Calculated properties

- Ga₃AlPSb₃ (space group Amm2, no. 38), in the unit cell of Ga₃AlPAs₃: DFT-PBEsol lowest ω_opt(Γ) (< 0 if imaginary) -48.79 cm-1